At the MS0 level, MoW5 [P4/mmm] (remark: doubtful: it includes the strain energy of another functional's geometry) shows an energy of formation of 0.0 eV/atom.
According to PET-OMat-S+D3(BJ) (machine-learned potential), BrHSZr [R3m] has an energy of formation of -1.4 eV/atom.
According to PET-OMat-S (machine-learned potential), Al3Co2Cu3Ir [Fmm2] has an energy of formation of -0.3 eV/atom.
According to optB86b-vdW, Nb2Ru3Al [P4/mmm] (remark: doubtful: it includes the strain energy of another functional's geometry) has an energy of formation of -0.4 eV/atom.
At the r2SCAN+rVV10 level, CdNa2Se4Si [I-42m] shows an energy of formation of -0.9 eV/atom.
At the PBEsol level, As2GaIn3Sb2 [Amm2] shows an energy of formation of -0.1 eV/atom.
According to HSE06, BiCa4N2SbZn2 [Pm] has an energy of formation of -0.8 eV/atom.
According to PET-MAD-S 1.6 (machine-learned potential), BiInN2Sc4 [P-6m2] has an energy of formation of -1.3 eV/atom.
According to HSE06, Al2BaGe2 [I4/mmm] (remark: doubtful: it includes the strain energy of another functional's geometry) has an energy of formation of -0.4 eV/atom.
According to r2SCAN+D3(BJ)+SOC, As2Mg2Y [P-3m1] (remark: doubtful: it includes the strain energy of another functional's geometry) has an energy of formation of -1.1 eV/atom.
According to vdW-DF-cx, Ba4BiSb3Zn2 [Cm] (remark: doubtful: it includes the strain energy of another functional's geometry) has an energy of formation of -0.9 eV/atom.
According to r2SCAN, Cd3Hg3MgS7 [Cm] has an energy of formation of -0.7 eV/atom.